HSE12s predicts that the (001) surface of SrPd4Si2 in P42/mnm (5.6 Å film) (remark: doubtful: it includes the strain energy of another functional's geometry) has a surface energy per unit area of 1.21 J m⁻².
AM05 predicts that the (110) facet of orthorhombic ZrTa3Ga2 in Fmm2 (film thickness 4.5 Å) (remark: doubtful: it includes the strain energy of another functional's geometry) has a surface energy per unit area of 2.24 J m⁻².